DFT results

## LaAuOS (#67)
PBEsol results
directionally averaged hole effective mass (harmonic mean): 0.269 m_0
polycrystalline shear modulus in the Voigt-Reuss-Hill approximation: 34.08 GPa
modulus of elasticity (Hill average): 90.27 GPa
Poisson's ratio ν<sub>H</sub> in the Hill approximation: 0.325
polycrystalline longitudinal sound velocity: 3.931 km s⁻¹

## KCuAl<sub>2</sub>Se<sub>4</sub> (#82)
HSE06 results
calculated energy gap: 2.15 eV

## La<sub>2</sub>Mn<sub>2</sub>O<sub>3</sub>Te<sub>2</sub> (#139)
PBEsol results
V/N: 19.0 Å³ per atom

## Ta<sub>2</sub>WMoN<sub>4</sub> (#156)
LDA results
DOS within ~0.2 eV of E<sub>F</sub>: 0.321 states/eV per atom

## BC8 Si, (110) biaxial strain, ε<sub>∥</sub> = +1.5%, ε<sub>⊥</sub> = 0
SCC-DFTB (tight binding) results
E(ε) − E(0): 5.961 meV/atom
⟨σ<sub>∥</sub>⟩ (tension positive): 3.349 GPa

## TaAs (I41md), +1.5% uniaxial strain along [001], other dimensions held
AM05 results
E(ε) − E(0): 3.001 meV/atom
uniaxial stress (tension positive): 3.663 GPa

## AgIn2AsTe2 (I-4m2)
HSE12s results
V/N: 32.1 Å³ per atom

## ordered Cd<sub>0.8</sub>Hg<sub>0.2</sub>Se (#160)
r2SCAN+D4 results
remark: doubtful: it includes the strain energy of another functional's geometry
enthalpy of formation: -0.63 eV/atom